Simulation summary

Task: estimate the LDA+SOC result for La2AsTe (Pmmn).
Answer: electronic DOS in a window of about ±0.4 eV centered on the Fermi energy 0.470 states/eV per atom

Task: estimate the HSE06 result for a (101̄0)-oriented Co1 Pd1 Sb2 surface (P3̄m1) (17.1 Å film).
Answer: E_vac − E_F 4.72 eV

Q: What does r2SCAN+rVV10 give for a (110)-oriented Nb1 Pd1 surface (P4/mmm) (7.9 Å film) (remark: doubtful: it includes the strain energy of another functional's geometry)?
A: The surface energy is 2.59 J/m².

Task: estimate the HSEsol+SOC result for a (11-20) film of MgCuAs (about 8 Å thick (on the ordered crystal's own axes), with Cd for the outermost Mg).
Answer: EA 4.27 eV

Q: What does PBEsol give for a (112̄0)-oriented Bi1 In1 N2 Sc4 surface (P6̄m2) (6.6 Å film)?
A: The electronic DOS in a window of about ±0.2 eV centered on the Fermi energy is 0.784 states/eV per atom.

Task: estimate the r2SCAN result for a (110)-oriented Ge2 Si1 Sn1 surface (Imm2) (3.9 Å film, hydrogen-capped).
Answer: VBM depth below vacuum 5.85 eV

Q: What does mTASK give for Rh substituting for Hf in HfO2 (P42/nmc) (1 in 8)?
A: The net spin magnetization integrated over the cell is 1.002 Bohr magnetons and the largest atomic spin magnetic moment is 0.759 Bohr magnetons.

Q: What does r2SCAN give for a (001)-oriented C1 Si3 surface (Cmcm) (8.3 Å film)?
A: The average distance from each atom to its closest neighbor is 1.858 angstrom, the vertical distance between the film's topmost and bottommost nuclei is 6.628 angstrom and the smallest interatomic separation is 1.787 angstrom.